{"compound": "Sn", "space_group": "Fm-3m", "method": "DFT-r2SCAN", "remark": "doubtful: the differences between the cells may be largely numerical noise or rounding", "incompressibility [GPa]": 52, "experiment": "Sn (I41/amd): bulk modulus = 53 GPa"}
{"compound": "Ru2Ir5Co5", "space_group": "P3m1, #156", "method": "PET-OMat-S (machine-learned potential)", "incompressibility [GPa]": 241}
{"compound": "HfTiS2Se2", "space_group": "C2", "method": "PET-OMat-S (machine-learned potential)", "incompressibility [GPa]": 8}
{"compound": "MnCoAlSi", "space_group": "F-43m, #216", "method": "vdW-DF-C09", "incompressibility [GPa]": 216}
{"compound": "B20 RuSi", "method": "PET-MAD-S 1.6 (machine-learned potential)", "incompressibility [GPa]": 162}
{"compound": "MoCo2NiSi8", "space_group": "R3m, #160", "method": "SevenNet-l3i5 (machine-learned potential)", "incompressibility [GPa]": 166}
{"compound": "LaGa2N3", "space_group": "P-3m1", "method": "DFT-PBEsol", "incompressibility [GPa]": 162}
{"compound": "HgZnSTe", "space_group": "P3m1, #156", "method": "Stillinger-Weber (force field)", "incompressibility [GPa]": 75}